HSE06 ΔSCF on r2SCAN+rVV10 geometries gives a surface Si atom (bonded to 3 Si, and to Ru of the adsorbate; 1.3 Å below the adsorbate-free surface's top heavy atom; one of 2 alike) beside the adsorbed product of the step Si-H* + RuCp2 → Si-Ru(C5H5)* + CpH on H-terminated Si(100)-(2×1) (one H per dimer atom) (at a coverage of 0.85/nm²) (remark: its lab check passed, but had no case like this; the product may have lower forms) a Si 2p3/2 BE (vs. E_vac of the adsorbate-free surface, one-point calibration to experiment) of 103.63 eV and a Si 2p3/2 chemical shift referenced to the substrate's own Si 2p3/2 line of -0.28 eV.